DFT results

HgS [Pmmn], (100) surface, 8.4 Å film by r²SCAN -> surface energy 0.2 J/m2
monoclinic Mn2Ca2P2N [C2/m, monoclinic], (010)-oriented surface, 5.5 Å film by r²SCAN (remark: doubtful) -> surface energy 1.3 J/m2
tetragonal Ga2Ag2Ca [P4/nmm, tetragonal], (100)-oriented surface, 8.6 Å film by r²SCAN (remark: doubtful: it includes the strain energy of another functional's geometry) -> surface energy 0.9 J/m2
rhombohedral Ga2In2PSb3 [R-3m, rhombohedral], (11-20)-oriented surface, 9.9 Å film by r²SCAN+SOC (remark: doubtful: it includes the strain energy of another functional's geometry) -> surface energy 0.5 J/m2
Fe4Rh5Cu [P4/mmm], (101) surface, 8.8 Å film by GGA-PBEsol -> surface energy 2.6 J/m2
MgZr4Zn [P4/mmm], (110) surface, 6.6 Å film by HSE (remark: doubtful: it includes the strain energy of another functional's geometry) -> surface energy 1.6 J/m2
Pt3Te8 [R-3], (0001) surface, 10.8 Å film by GGA-PBEsol -> surface energy 0.5 J/m2
cubic CrSbSe [P213, cubic], (001)-oriented surface, 9.4 Å film by GGA-PBEsol -> surface energy 0.8 J/m2
rhombohedral tin sesquiselenide (Sn2Se3) [R-3c, rhombohedral], (0001)-oriented surface, 9.7 Å film by PET-MAD-S 1.6 (machine-learned potential) -> surface energy 0.1 J/m2
tetragonal Li2RbF3 [I4/mmm, tetragonal], (100)-oriented surface, 7.7 Å film by GGA-PBEsol -> surface energy 0.4 J/m2
orthorhombic Co5FeMn6 [Immm, orthorhombic], (001)-oriented surface, 5.9 Å film by HISS (remark: doubtful: it includes the strain energy of another functional's geometry) -> surface energy 1.3 J/m2
cubic GaCoSc2 [Fm-3m, cubic], (110)-oriented surface, 9.0 Å film by HSE (remark: not the ground state; doubtful: it includes the strain energy of another functional's geometry) -> surface energy 1.8 J/m2
monoclinic NbZrO4 [C2/m, monoclinic], (001)-oriented surface, 19.2 Å film by r²SCAN (remark: doubtful: a missing or small moment may come from starting with too little spin, or none) -> surface energy 0.8 J/m2
cubic BiAgSrBa [F-43m, cubic], (110)-oriented surface, 11.5 Å film by GGA-PBEsol -> surface energy 0.5 J/m2
cubic ZnAgYLa [F-43m, cubic], (110)-oriented surface, 12.9 Å film by HSEsol (remark: doubtful: it includes the strain energy of another functional's geometry) -> surface energy 1.0 J/m2
cubic PbTe2 [Pa-3, cubic], (001)-oriented surface, 7.6 Å film by WC (remark: doubtful: it includes the strain energy of another functional's geometry) -> surface energy 0.2 J/m2
tetragonal InPt2Sc [P4/mmm, tetragonal], (110)-oriented surface, 7.3 Å film by r²SCAN+SOC -> surface energy 1.0 J/m2
MnCoGa [I4mm], (110) surface, 8.3 Å film by GGA-PBEsol -> surface energy 1.5 J/m2
carbon nitride imide (HC2N3), (110)-oriented surface, 3.9 Å film by HSE -> surface energy 0.3 J/m2
tetragonal Zn4Cu4Ca [I4/m, tetragonal], (100)-oriented surface, 8.2 Å film by HSE (remark: doubtful: it includes the strain energy of another functional's geometry) -> surface energy 0.6 J/m2
orthorhombic Pt2MgCa2 [Immm, orthorhombic], (100)-oriented surface, 6.4 Å film by r²SCAN+rVV10+SOC (remark: doubtful: it includes the strain energy of another functional's geometry) -> surface energy 1.3 J/m2
orthorhombic Nb2TiSi6 [C222, orthorhombic], (001)-oriented surface, 6.6 Å film by r²SCAN+SOC -> surface energy 2.3 J/m2
tetragonal Li6S2Se [I4/mmm, tetragonal], (101)-oriented surface, 7.9 Å film by PET-OMat-S (machine-learned potential) -> surface energy 0.4 J/m2
tetragonal CoAg2Ba2O2Se2 [I4/mmm, tetragonal], (100)-oriented surface, 8.1 Å film by DFT-LDA (remark: doubtful: it includes the strain energy of another functional's geometry) -> surface energy 1.0 J/m2